ordered Zr$_{0.75}$Ti$_{0.25}$N (I4/mmm, no. 139), neutral point defect $\mathrm{Vac_{N}}$ (next to 1 Ti and 5 Zr), 32-atom cell | HISS | density of states within about 0.4 eV of the Fermi energy 0.301 states/eV per atom
ScZn2 (P63/mmc) | HISS | density of states within about 0.4 eV of the Fermi energy 0.499 states/eV per atom